DFT-PBE predicts that B2C6Co6V7 (space group P6/m) has a largest spin moment on one atom of 2.070 μB.

PBE+U gives Gd2Ir3Pb5 (space group Cmc2_1) a largest spin moment on one atom of 6.930 μB.

DFT (r2SCAN) predicts that CrGe9O20 (space group C2/m) has a largest spin moment on one atom of 2.100 μB.

LAK gives HfO4V (space group P-4m2) a largest spin moment on one atom of 1.095 μB.